Calculated properties

monoclinic ZrO₂ (#14), pair made of a Si dopant on a Zr site and a Sr dopant on a Zr site, charge -1, spin 1/2, about C1 symmetry, nucleus: Zr with 7 O at 2.07 to 2.28 Å, 2.17 Å from the atom with the most spin | HSE06 (remark: this charge is never the stable one; the isotropic part is numerically unsure by about 3 MHz; the isotropic part lacks core polarization) | ⁹¹Zr hyperfine interaction tensor eigenvalue closest to zero: 3.82 MHz | ⁹¹Zr principal hyperfine coupling constant of intermediate magnitude: 7.97 MHz | ⁹¹Zr principal hyperfine coupling constant of largest magnitude: 8.98 MHz